HISS run on O vacancy with added H near the interface of SiO2 on Si(001) (model 2), 0.8 Å into the Si from interface 1 (remark: one site in one model; shallow levels aren't counted; the passivant doesn't stay bonded at the defect; includes a wider rearrangement of the stack) finished: q(EF = E_VBM), Si = 1 e, most stable charge state for a Fermi level at the Si conduction-band edge = -1 e